First-principles data

At the BEEF-vdW on rev-vdW-DF2 geometries level, an ordered monolayer of the carboxylic acid C13H10O2 (R-COOH → RCOO* + H*, R = biphenyl-4-yl, H* on a surface anion) on bare rutile SnO2(110) (3.11 molecules per nm², 2 per cell) (remark: not checked against measurements; sensitive to the slab's thickness) shows a grafting energy per molecule from the vapour onto the ungrafted surface (favourable when negative) of -2.41 eV.